{"formula": "monoclinic Nb₈C", "sg": "C2/m", "xc": "r2SCAN meta-GGA", "enthalpy of formation [eV per atom]": -0.18}
{"formula": "orthorhombic CoZr₂N", "sg": "Cmcm", "xc": "r2SCAN meta-GGA", "enthalpy of formation [eV per atom]": -0.96}
{"formula": "orthorhombic Al₃LuO₆", "sg": "P2₁2₁2₁", "xc": "r2SCAN meta-GGA", "enthalpy of formation [eV per atom]": -3.44}
{"formula": "rhombohedral Sn₂Sr", "sg": "R-3m", "xc": "r2SCAN meta-GGA", "enthalpy of formation [eV per atom]": -0.59}
{"formula": "Co2Al2S5", "sg": "P3m1", "xc": "r²SCAN+rVV10", "enthalpy of formation [eV per atom]": -0.84}
{"formula": "hexagonal Mn₃Ti₂Ge", "sg": "P6₃/mmc", "xc": "r2SCAN meta-GGA", "enthalpy of formation [eV per atom]": -0.29}
{"formula": "tetragonal Mn₄OF₆", "sg": "P4₂/nmc", "xc": "HSE06 hybrid DFT", "enthalpy of formation [eV per atom]": -2.71}
{"formula": "orthorhombic CoYSi₂", "sg": "Immm", "xc": "r2SCAN meta-GGA", "enthalpy of formation [eV per atom]": -0.68}
{"formula": "triclinic Ni₅Na₄O₁₀", "sg": "P-1", "xc": "HSE06 hybrid DFT", "enthalpy of formation [eV per atom]": -1.27}
{"formula": "Au2ZrOSe4", "sg": "P1", "xc": "r²SCAN+rVV10", "enthalpy of formation [eV per atom]": -1.01}
{"formula": "triclinic Al₃BiTe₆", "sg": "P-1", "xc": "r²SCAN+rVV10", "enthalpy of formation [eV per atom]": -0.41}
{"formula": "cubic beryllium fluoride (BeF₂)", "sg": "Ia-3d", "xc": "r²SCAN0", "enthalpy of formation [eV per atom]": -3.51, "observed": "BeF2 (phase not stated): formation enthalpy = -1026.8 kJ/mol, or -3.5474 eV/atom (298 K)"}